Compound; Space group; Functional; C44 [GPa]; Poisson's ratio (Voigt–Reuss–Hill average)
Al4MoNbRh2; P-4m2; PET-OMat-S (machine-learned potential); 49.99; 0.400